* KEr₂CuS₄ (space group Cmcm, No. 63): r²SCAN (remark: 4f moments left out) net magnetization 0.0 μB/atom
* La₁₃Ir₃O₂₄ (space group R3̄, No. 148): HSE theoretical energy gap including spin-orbit interaction 3.13 eV, mass density 7.20 g/cm³, formation energy with respect to competing phases 31 meV atom⁻¹
* Zr₂O₂SeS (space group P4mm, No. 99): r2SCAN+rVV10 theoretical smallest direct gap 1.33 eV
* LiPd₃ (space group Pm3̄m, No. 221): r²SCAN mass density 9.52 g/cm³, energy of cohesion 3.72 eV per atom, electronic density of states at the Fermi level N(EF) 1.063 per eV per atom
* CuPt2Se6 (space group P-31m), neutral Se vacancy, Se-rich: r2SCAN+D4 formation energy E_f 1.5 eV
* Ca₇Cd₄As₄Te₅ (space group R3̄m, No. 166): G0W0 with spin-orbit coupling theoretical band gap 1.6 eV
* Ni4O3 (space group P2/m): r²SCAN ΔHf -0.8 eV per atom
* (0 0 1) Li₂Zr₅N₇ surface (space group I4/mmm, No. 139), slab: large: r²SCAN adsorption energy E_ads of H at the r2SCAN level 0.17 eV
* (0 0 1) copper gallium diselenide surface (space group P2/m, No. 10): r2SCAN+rVV10 γ_surf 0.1 J m-2
* (0 1 0) RbCuAu₄ surface (space group Cmmm, No. 65): r²SCAN WF 2.3 eV
* triiron silicide (space group Pm3̄m, No. 221): r²SCAN net magnetization 1.9 μB/atom; vs observed: Fe3Si (D0_3 (AlFe3 type), Fm-3m): saturation moment per atom 1.21 μB (6.5 K)
* K₄Pd₃S₂ (space group P3̄m1, No. 164): r²SCAN shear modulus of elasticity 14 GPa, modulus of elasticity 36 GPa